DFT results

r²SCAN+rVV10 predicts that HfNbS<sub>4</sub> in No. 10 has an E<sub>form</sub> of -1.5 eV per atom.
DFT-r2SCAN gives RhSF in P42/mmc a bulk elastic modulus of 142 GPa.
DFT-r2SCAN predicts that BaNbF6 in R-3 (remark: the magnetic order is undecided) has a maximum magnetic moment on an individual atom of 0.48 μ_B, a saturation magnetization of 0.10 T and an energy change from FM to the most stable non-FM ordering of 0.0 meV per magnetic atom.
DFT-r2SCAN predicts that Rb<sub>3</sub>Sc<sub>8</sub>S<sub>12</sub> in No. 10 has a bulk elastic modulus of 50 GPa.
DFT-r2SCAN predicts that Ag<sub>2</sub>TaNiSe<sub>4</sub> in No. 111 (remark: the magnetic order is undecided) has a maximum magnetic moment on an individual atom of 0.83 μ_B, a saturation magnetization of 0.05 T and an energy change from FM to the most stable non-FM ordering of 0.0 meV per magnetic atom.
r²SCAN+rVV10 gives siliceous ferrierite (SiO2) in Immm a calculated density of 1.78 g cm⁻³, an energy relative to competing phases of 43 meV/atom and an atomisation energy per atom of 6.52 eV per atom. As measured, SiO2 (amorphous, fused silica) has a density of 2.21 g/cm³ (298 K). As measured, SiO2 (α-quartz, P3121) has a cohesive energy of 6.3861 eV per atom (0 K).
r²SCAN+rVV10 gives NiPdP<sub>4</sub> in No. 14 a net magnetic moment μ of 0.0 μ_B/atom.
the study of doping limits (r²SCAN, against HSE06's band edges) gives Y<sub>3</sub>Ga<sub>3</sub>Ir<sub>2</sub>O<sub>12</sub> in No. 230 a p-type dopability limit above the valence band edge of -1.68 eV and an n-type dopability limit below the conduction-band minimum (CBM) of 1.47 eV.
RPBE gives the Ti<sub>2</sub>GeSi<sub>3</sub> (001) surface in No. 51 (remark: on (001), O next to Ge and Ti, H to Ti) an E<sub>ads</sub>(dissociated H<sub>2</sub>O, adjacent fragments, RPBE) of 0.32 eV.
r²SCAN+rVV10 gives the CuBe<sub>2</sub>AlTe<sub>4</sub> (210) surface in No. 31 a γ<sub>surf</sub> of 0.5 J/m².
DFT-r2SCAN predicts that LiGdSi2N4 in I-4 (remark: the magnetic order is undecided) has a net magnetic moment μ of 0.9 μ_B/atom.
DFT-r2SCAN predicts that MgZnAl<sub>2</sub>As<sub>2</sub>Te<sub>2</sub> in No. 113 has a calculated band gap of 2.2 eV.